DFT results

DFT-r2SCAN predicts that La4Sc2O9 in P3m1, #156 has a mean electron mass of 1.53 m_e. MACE-MPA-0 (machine-learned potential) predicts that epsilon-Ti2N in P42/mnm (-3% biaxial strain in the (110) plane) has an energy relative to the unstrained cell of 33.61 meV/atom and a mean in-plane stress, positive in tension of -15.35 GPa. PBEsol+U gives TiMn2O6 in P-31m, #162 (remark: not the ground state) a net moment of 0.67 μB/atom. HSEsol predicts that WRu2Ir in Cmcm, #63 has a calculated band gap of 0.00 eV.